First-principles data

orthorhombic GeH₃Cl [Cmc2₁, orthorhombic] by the Bethe-Salpeter equation for an X-ray absorption spectrum (on r2SCAN's bands) → BSE absorption cross-section at the first Cl K-edge peak 0.22 Mb